compound  theory  remark  E^f[D^0] at the Mo-rich limit, with hcp Ru as the Ru reservoir [eV]  E^f[D^0] at the S-rich limit, with hcp Ru as the Ru reservoir [eV]
substitutional Ru on the S site in freestanding 2H-MoS2 monolayer  DFT-HSE06  a hybrid suits the metal reservoir poorly; a lower bound, as the guest's own compounds aren't counted; not checked against measurements  2.72  4.18